DFT results

According to GGA-PBEsol, MoW₂Si₆ (Fmmm) (remark: doubtful) has a DOS near EF (about ±0.2 eV) of 0.080 states/eV per atom.
According to GFN1-xTB (tight binding), MoNbS₄ (P6̄m2) (remark: doubtful: it relaxed to a cell whose proportions differ from the given one's by over 8%) has a DOS near EF (about ±0.2 eV) of 0.744 states/eV per atom.
According to GGA-PBE, TiCrCN (R3m) has a DOS near EF (about ±0.2 eV) of 0.696 states/eV per atom, an average vF of 2.503 10⁵ m/s, a spin polarisation near the Fermi level of 43.82 % and a max. atomic spin moment ms of 1.642 μB.
According to r²SCAN, WVZr (Imma) (-1.5% biaxial strain in the (001) plane) has a DOS near EF (about ±0.2 eV) of 1.119 states/eV per atom.
According to GGA-PBEsol, Cu₄Pt (R3̄m) has a DOS near EF (about ±0.2 eV) of 0.335 states/eV per atom.
At the GGA-PBE level, SnSi₃CGe₃ (Amm2) shows a DOS near EF (about ±0.2 eV) of 0.251 states/eV per atom.
At the GGA-PBEsol level, HfTi₂CN₂ (I4/mmm) (-4.5% uniaxial strain along [001]) shows a DOS near EF (about ±0.2 eV) of 0.336 states/eV per atom, a strain energy per atom of 47.43 meV/atom and a uniaxial stress (tension positive) of -35.36 GPa.
At the LDA level, ZrW₂TiSi₄ (Pmm2) shows a DOS near EF (about ±0.2 eV) of 0.414 states/eV per atom.
According to rSCAN, TiPt₆Si₂ (P6̄) (-3% biaxial strain in the (0001) plane, other dimensions held) has a DOS near EF (about ±0.2 eV) of 0.199 states/eV per atom, a strain energy per atom of 47.05 meV/atom and an avg. in-plane stress (+ = tension) of -18.02 GPa.
According to GGA-PBEsol, Ni4GeSi3 (R3) (+3% biaxial strain in the (0001) plane) (remark: doubtful) has a DOS near EF (about ±0.2 eV) of 0.364 states/eV per atom.
At the GGA-PBEsol level, hexagonal close-packed molybdenum shows a DOS near EF (about ±0.2 eV) of 1.283 states/eV per atom and an average vF of 5.257 10⁵ m/s.
According to GGA-PBE, NbTaAsP (Imm2) (-1.2% biaxial strain in the (010) plane) has a DOS near EF (about ±0.2 eV) of 0.143 states/eV per atom, a strain energy per atom of 3.956 meV/atom and an avg. in-plane stress (+ = tension) of -3.291 GPa.
At the PBE+SOC level, a two-dimensional (2D) nanosheet of ordered ReS₀.₅Se₁.₅ shows a DOS near EF (about ±0.2 eV) of 0.268 states/eV per atom.
According to rSCAN, Sn₂MoS₂Se₄ (P3̄m1) has a DOS near EF (about ±0.2 eV) of 0.207 states/eV per atom.
At the GGA-PBE level, Mo₂WTaN₄ (P3m1) (-1% uniaxial strain along [0001]) shows a DOS near EF (about ±0.2 eV) of 0.346 states/eV per atom.
According to LDA, CuP2VSe6 (C2) (remark: doubtful: the average over energy may be far from the value at the Fermi level itself, and can even change the other way) has a DOS near EF (about ±0.2 eV) of 0.494 states/eV per atom.
According to GGA-PBEsol, C54 TiGe2 (Fddd) (+5.4% shear strain between [010] and [001]) has a DOS near EF (about ±0.2 eV) of 0.359 states/eV per atom, a strain energy per atom of 9.067 meV/atom and a τ_shear of 3.473 GPa.
According to TPSS, WC (P63mc) has a DOS near EF (about ±0.2 eV) of 0.417 states/eV per atom.
At the GGA-PBEsol level, NbTi₃N₄ (I4/mmm) (+0.5% biaxial strain in the (110) plane) shows a DOS near EF (about ±0.2 eV) of 0.444 states/eV per atom.
At the WC level, TiTaSi4 (F222) (at 4 GPa) shows a DOS near EF (about ±0.2 eV) of 0.254 states/eV per atom.
At the optB88-vdW level, Co3Cu3Sn2 (R-3m) shows a DOS near EF (about ±0.2 eV) of 1.091 states/eV per atom, a spin polarisation near the Fermi level of -61.62 % and a max. atomic spin moment ms of 1.565 μB.
According to GGA-PBEsol, NbZn3 (Pm-3m) (on the lattice of VZn3) has a DOS near EF (about ±0.2 eV) of 0.306 states/eV per atom, an average vF of 5.989 10⁵ m/s, a Hill shear modulus of 106.3 GPa, a VRH Young's modulus of 272.4 GPa, a stiffness matrix element C11 of 307.6 GPa and a stiffness matrix element C12 of 158.2 GPa.
At the GGA-PBE level, WTiO₅ (Amm2) (remark: doubtful: the cell's symmetry or starting geometry may have kept it from a lower structure) shows a DOS near EF (about ±0.2 eV) of 0.084 states/eV per atom.
According to r²SCAN, Ga₄As₃Bi (Pmm2) (-1.5% biaxial strain in the (001) plane) has a DOS near EF (about ±0.2 eV) of 0.008 states/eV per atom, a strain energy per atom of 4.018 meV/atom and an avg. in-plane stress (+ = tension) of -1.691 GPa.